Simulation summary

ordered Cd$_{0.75}$Hg$_{0.25}$S$_{0.25}$Se$_{0.25}$Te$_{0.5}$ [Cm, #8] by r²SCAN -> mean distance from Cd to its 4 nearest neighbours 2.722 Å, mean distance from Hg to its 4 nearest neighbours 2.747 Å
GaAl$_2$N$_3$ [P3m1, #156] by PBEsol (remark: without LO-TO splitting) -> top optical phonon 773 cm⁻¹
MnFeSn2 [Fm-3m] by PET-OMat-S (machine-learned potential) (remark: without LO-TO splitting) -> top optical phonon 195 cm⁻¹
In$_4$Al$_3$P$_6$Sb [Cm, #8] by PBEsol+D3(BJ) (remark: doubtful: it includes the strain energy of another functional's geometry) -> energy of formation -0.24 eV per atom